DFT results

zinc-blende SiGe (space group F-43m), vacancy of Ge next to interstitial F, an ordered alloy, charge -1, spin 1, about Cs symmetry, nucleus: F with 1 Si at 1.63 Å, part of the defect, 2.84 Å from the atom with the most spin
functional: hybrid DFT (HSE06)
net spin on the atom (in its Voronoi cell): 0.053 electrons
net p spin on the atom (in its PAW sphere): 0.015 electrons

monoclinic HfO2 (space group P21/c), interstitial Mo, charge +1, spin 1/2, about C1 symmetry, nucleus: Hf with 7 O at 2.04 to 2.26 Å, 4.93 Å from the atom with the most spin
functional: r2SCAN on HSE06 geometries
net spin on the atom (in its Voronoi cell): 0.006 electrons

β-Si3N4, Vac_Si-Vac_N pair, charge +1, spin 1, on the N site with 3 Si at a mean 1.73 Å, about C1 symmetry, nucleus: Si with 4 N at 1.70 to 1.75 Å, 1.7 Å from the atom with the most spin
functional: r2SCAN on HSE06 geometries
net spin on the atom (in its Voronoi cell): -0.003 electrons

4H-SiC (space group P63mc), C_i-C_i pair, 4H polytype, charge +1, spin 1/2, about Cs symmetry, nucleus: C with 2 C at 1.32 to 1.39 Å and 1 Si at 1.78 Å, part of the defect and with the most spin
functional: r2SCAN on HSE06 geometries
net spin on the atom (in its Voronoi cell): 0.197 electrons

α-quartz SiO2 (space group P3221), O_i-O_i pair, charge -1, spin 1/2, about C1 symmetry, nucleus: Si with 5 O at 1.63 to 1.97 Å, 2.72 Å from the atom with the most spin
functional: r2SCAN on HSE06 geometries
net spin on the atom (in its Voronoi cell): -0.002 electrons

Ge, Vac_Ge-Vac_Ge pair, at the measured lattice, charge -1, spin 1/2, about Cs symmetry, nucleus: Ge with 4 Ge at 2.45 to 2.50 Å, 4.48 Å from the atom with the most spin, mean of 2 alike
functional: r2SCAN on HSE06 geometries
remark: this charge is never the stable one; may be spin-contaminated
net spin on the atom (in its Voronoi cell): 0.017 electrons

diamond cubic Si (space group Fd-3m), Tc on Si's site, charge +1, spin 1, about Td symmetry, nucleus: Tc with 4 Si at 2.41 to 2.42 Å, part of the defect and with the most spin
functional: hybrid DFT (HSE06)
remark: not fully relaxed
net spin on the atom (in its Voronoi cell): 1.937 electrons
net s spin on the atom (in its PAW sphere): 0.014 electrons
net p spin on the atom (in its PAW sphere): -0.005 electrons
net d spin on the atom (in its PAW sphere): 1.587 electrons
net f spin on the atom (in its PAW sphere): -0.001 electrons

HfZrO4 (space group Pc), C on O's site next to a vacancy of O, polar orthorhombic phase, Hf and Zr in alternate (001) planes, charge +1, spin 1/2, on the O site with 2 Hf and 2 Zr at a mean 2.19 Å and the O site with 2 Hf and 2 Zr at a mean 2.19 Å, about C1 symmetry, nucleus: Hf with 7 O at 2.03 to 2.26 Å, 4.45 Å from the atom with the most spin
functional: DD-PBE0 on HSE06 geometries
remark: this charge is never the stable one
net spin on the atom (in its Voronoi cell): 0.007 electrons